A P–F defect pair (P(N)–F(i)) in GaN (total spin moment of 1 μB in the 0 charge state and 0 μB in the -1 charge state) was studied in r²SCAN + one-dimensional multiphonon theory with HSE06 coupling (remark: one charge is never the lowest (negative U); such values missed their lab check badly, and real capture can be far faster), where its σn (direct multiphonon, 300 K, q = 0) equals 9.3e-18 cm².